Computed values

Compound & Space group & System & Theory & Remark & Result \\
\hline
tetragonal CoCu5 & P4/mmm, #123 & under uniaxial strain of +2.25% in the [001] direction, other dimensions fixed & PBEsol+DMFT & - & largest lasting moment of a d shell in the paramagnet 1.238 μB; largest instantaneous moment of a d shell 1.702 μB; mass enhancement of the quasiparticles 3.349 \\
rhombohedral PbHfO3 & R-3, #148 & - & mBEEF & doubtful: it relaxed to a cell whose proportions differ from the given one's by over 8% & formation energy -2.77 eV/atom \\
CaSnS2 & P4/nmm & started as P21/m & r2SCAN meta-GGA & - & volume 24.1 Å³/atom \\
In2AlP2As & Cm & - & AK13 & - & hole mass (harmonic mean over directions) 0.322 m_e \\